DFT results

Ag2 Li1 Pd1 Zr8 (I4/mmm, No. 139)
functional: HSE06
average DOS within approximately ±0.4 eV of the Fermi level: 0.482 states/eV per atom

Al1 Cd1 (P-3m1, No. 164), 2/2 superlattice
functional: HSE12s
remark: doubtful: differences from other cells or methods may come from unequal k-meshes, smearings or other settings
average DOS within approximately ±0.4 eV of the Fermi level: 0.306 states/eV per atom

Ir1 S2 Te1 (C2/m, No. 12)
functional: r2SCAN
average DOS within approximately ±0.4 eV of the Fermi level: 0.277 states/eV per atom
highest Gamma-point phonon wavenumber of the calculated cell: 382.5 1/cm

Zr3Ir6Fe2Co (C2/m)
functional: LDA+SOC
average DOS within approximately ±0.4 eV of the Fermi level: 1.046 states/eV per atom
maximum local spin moment: 1.664 Bohr magnetons
largest single-atom μ_orb (magnitude): 0.123 Bohr magnetons

Al5 As6 In1 (P-31m, No. 162), uniaxially strained by -2% along [1-100]
functional: BEEF-vdW
average DOS within approximately ±0.4 eV of the Fermi level: 0.328 states/eV per atom
E_strained − E_unstrained: 1.441 meV atom⁻¹
tension-positive uniaxial stress: -1.402 GPa

ZrTaMn2 (Cmmm)
functional: PBEsol
remark: doubtful: it relaxed to a cell whose proportions differ from the given one's by over 8%
average DOS within approximately ±0.4 eV of the Fermi level: 0.865 states/eV per atom
degree of spin polarisation around EF: -16.97 %
highest Gamma-point phonon wavenumber of the calculated cell: 267.7 1/cm
maximum local spin moment: 0.280 Bohr magnetons

Ga1 Nb1 (P2₁/m, No. 11)
functional: r2SCAN+SOC
average DOS within approximately ±0.4 eV of the Fermi level: 0.288 states/eV per atom

Ge1 Si3 Ta3 Te4 Zr1 (Cm, No. 8)
functional: rVV10
average DOS within approximately ±0.4 eV of the Fermi level: 0.409 states/eV per atom
G_VRH: 30.60 GPa
VRH-averaged elastic modulus E: 77.29 GPa
highest Gamma-point phonon wavenumber of the calculated cell: 375.5 1/cm
energy relative to the composition-weighted average of ZrTa₃Si₄Te₄ and ZrTa₃Ge₄Te₄ in their I4mm forms: 3.774 meV atom⁻¹
ν (Hill average): 0.263